Simulation summary

Task: estimate the PET-OMAD-S (machine-learned potential) result for the (10-10) surface of Hf2As [P-62m] (18.7 Å film).
Answer: E_surf 1.52 J/m2

Q: What does PET-OMat-S (machine-learned potential) give for the (010) surface of Ga2BP3 [Cm] (10.9 Å film)?
A: The E_surf is 0.75 J/m2.

Q: What does r2SCAN+SOC give for the (010) surface plane of Sc-Pt-Ga-Al compound Sc2Pt2Ga3Al [No. 8] (10.5 Å thick) (remark: doubtful: it includes the strain energy of another functional's geometry)?
A: The E_surf is 1.68 J/m2.

Q: What does PET-OMat-S (machine-learned potential) give for the (001) surface plane of potassium sodium zinc selenide KNaZnSe2 [No. 15] (8.1 Å thick)?
A: The E_surf is 0.23 J/m2.

Experimentally, Cu (Fm-3m) has a mean surface energy of 1.73 J/m² (at high temperature, in vacuum or inert gas, zero creep).
Task: estimate the LDA result for copper(0001) surface [No. 166] (12.4 Å thick) (remark: doubtful: it includes the strain energy of another functional's geometry).
Answer: E_surf 1.77 J/m2

Q: What does r²SCAN give for the (010) surface plane of Sc-Pd-Ga compound ScPd6Ga2 [No. 12] (4.5 Å thick)?
A: The E_surf is 1.20 J/m2.

Q: What does HSE06 give for the (110) surface plane of Mg-Zr-Au compound MgZr2Au3 [No. 123] (8.7 Å thick) (remark: doubtful: it includes the strain energy of another functional's geometry)?
A: The E_surf is 1.31 J/m2.

Q: What does r²SCAN give for the (010) surface plane of magnesium nickel silicide MgNiSi [No. 62] (5.9 Å thick)?
A: The E_surf is 1.51 J/m2.

Q: What does PBEsol give for the (100) surface plane of vanadium platinum boride VPtB [No. 63] (9.3 Å thick)?
A: The E_surf is 3.13 J/m2.

Q: What does r²SCAN give for the (001) surface plane of La-Y-In compound La5YIn6 [No. 71] (8.2 Å thick)?
A: The E_surf is 0.85 J/m2.

Q: What does LDA+SOC give for the (110) surface of PbPo [Fm-3m] (13.9 Å film) (remark: doubtful: it includes the strain energy of another functional's geometry)?
A: The E_surf is 0.34 J/m2.

Task: estimate the PBEsol result for the (100) surface of HfPt2 [I4/mmm] (8.6 Å film).
Answer: E_surf 2.32 J/m2

Task: estimate the MACE-MPA-0 (machine-learned potential) result for the (110) surface plane of Mn-Fe-Ni compound MnFe4Ni5 [No. 83] (11.7 Å thick).
Answer: E_surf 2.89 J/m2

Task: estimate the PET-OMat-S (machine-learned potential) result for the (11-20) surface plane of La-Sc compound La2Sc3 [No. 166] (3.4 Å thick).
Answer: E_surf 1.01 J/m2

Task: estimate the LDA result for the (11-20) surface plane of copper bismuth sulfide CuBiS2 [No. 166] (10.4 Å thick) (remark: doubtful: it includes the strain energy of another functional's geometry).
Answer: E_surf 0.49 J/m2

Task: estimate the r2SCAN+SOC result for Sc3Sb2S(10-10) surface [No. 164] (13.6 Å thick) (remark: doubtful: it includes the strain energy of another functional's geometry).
Answer: E_surf 1.29 J/m2

Q: What does SevenNet-0 (machine-learned potential) give for the (101) surface of Mg2Sc2Ir4B [I4/mmm] (14.0 Å film)?
A: The E_surf is 1.36 J/m2.

Task: estimate the HSE06 result for the (10-10) surface plane of Ta-W-Mo compound TaW4Mo [No. 164] (11.7 Å thick) (remark: doubtful: it includes the strain energy of another functional's geometry).
Answer: E_surf 3.91 J/m2

Q: What does r2SCAN+SOC give for the (10-10) surface plane of Mg-Zr-Bi compound MgZr6Bi2 [No. 189] (20.2 Å thick) (remark: doubtful: it includes the strain energy of another functional's geometry)?
A: The E_surf is 1.40 J/m2.

Q: What does r²SCAN give for the (11-20) surface plane of yttrium scandium antimonide YScSb2 [No. 164] (12.6 Å thick)?
A: The E_surf is 1.03 J/m2.

Q: What does HISS give for the (001) surface plane of Ni-In-Sn compound Ni8InSn2 [No. 71] (5.5 Å thick) (remark: doubtful: it includes the strain energy of another functional's geometry)?
A: The E_surf is 1.88 J/m2.

Q: What does LDA give for the (100) surface of Ga5P2As2Sb [C2] (4.5 Å film) (remark: doubtful: it includes the strain energy of another functional's geometry)?
A: The E_surf is 1.25 J/m2.

Task: estimate the BLYP result for the (100) surface plane of Ba-Ag-Zn compound BaAg5Zn2 [No. 71] (10.4 Å thick) (remark: doubtful: it includes the strain energy of another functional's geometry).
Answer: E_surf 0.48 J/m2

Task: estimate the PBEsol result for the (001) surface plane of Zr-Ni compound Zr2Ni7 [No. 12] (11.9 Å thick).
Answer: E_surf 2.42 J/m2